DFT results

orthorhombic niobium nickel selenide (Nb2Ni3Se8) (space group Pbam) | DFT-r2SCAN | distance between the nearest nickel and selenium atoms: 2.32 Å | distance between the nearest niobium and selenium atoms: 2.54 Å
orthorhombic bismuth gallium oxide (BiGaO3) (space group Pmc21) | DFT-r2SCAN | shear modulus of elasticity: 57.2 GPa | elastic modulus: 145 GPa | Poisson's coefficient ν: 0.27 | density: 8.44 g/cm3 | hydrostatic bulk modulus: 95.2 GPa | universal elastic anisotropy (AU): 0.70
Y5Co2B6 (space group R-3m) | DFT-r2SCAN | unscreened Drude plasma frequency ħω_p: 2.06 eV | minimum unscreened plasma energy over polarizations: 1.13 eV | energy of the lowest plasmon mode: 16.60 eV | percentage of solar radiation absorbed by an opaque slab: 51 % | T_vis of a 10 nm film: 20 % | hyperbolic spectral bandwidth Δ(ħω): 0.00 eV
orthorhombic strontium calcium titanium oxide (SrCaTi2O6) (space group Cmcm) | DFT-HSE06 | calculated Eg (direct): 3.59 eV | calculated fundamental gap including spin–orbit effects: 3.57 eV
monoclinic B4CuHo2O10 (space group P21/c) | DFT-r2SCAN | μ_net without 4f moments: 1 μB per formula unit | magnetization μ₀M without 4f moments: 0.076 T
CaZn3 (space group Cmcm) | DFT-r2SCAN | dip position in the reflection spectrum: 500 nm | reflectivity at the dip: 58 %
tetragonal Mg5Au4Zn4 intermetallic (space group I4/m) | DFT-r2SCAN | electron occupation of the 5d subshell per gold atom: 9.8 | occupied Au 5d band center relative to the Fermi level: -5.37 eV | electron occupation of the 3d subshell per zinc atom: 10 | occupied Zn 3d band center relative to the Fermi level: -7.89 eV
monoclinic yttrium scandium zirconium nitride (Y2ScZr3N6) (space group C2/m) | DFT-r2SCAN | shear modulus of elasticity: 159 GPa | elastic modulus: 385 GPa | Poisson's coefficient ν: 0.21 | density: 6.33 g/cm3 | hydrostatic bulk modulus: 221 GPa | universal elastic anisotropy (AU): 0.03
rhombohedral zinc hafnium nitride (ZnHfN2) (space group R-3m) | DFT-r2SCAN (remark: elastically unstable) | density: 8.19 g/cm3
tetragonal Y2Ag3ZnAl4 intermetallic (space group P-4m2) | DFT-r2SCAN | reflectivity at 450 nm: 49 % | reflectivity at 550 nm: 42 % | reflectivity at 633 nm: 42 % | reflectivity at 650 nm: 45 %
orthorhombic tantalum cobalt boride (Ta3CoB7) (space group Cmcm) | DFT-r2SCAN | volume: 8.9 Å3/atom
tetragonal strontium calcium copper fluoride (SrCaCu2F8) (space group I-4) | DFT-r2SCAN | calculated energy gap: 1.91 eV
tetragonal Zr4RuRh3 intermetallic (space group P4/mmm) | DFT-r2SCAN | ΔHf: -0.77 eV per atom
triclinic C7H3NF2 (space group P-1) | r2SCAN+rVV10 | distance between the nearest carbon and hydrogen atoms: 1.08 Å | distance between the nearest carbon and nitrogen atoms: 1.16 Å | distance between the nearest carbon and fluorine atoms: 1.34 Å | first-neighbor distance r(C–C): 1.38 Å
Ba2TbOsO6 (space group Fm-3m) | DFT-HSE06 (remark: 4f levels left out) | calculated energy gap: 1.88 eV
tetragonal zirconium manganese iridium silicide (Zr2MnIr4Si3) (space group P-4m2) | DFT-r2SCAN | distance between the nearest iridium and silicon atoms: 2.28 Å | distance between the nearest manganese and iridium atoms: 2.41 Å | distance between the nearest zirconium and iridium atoms: 3.05 Å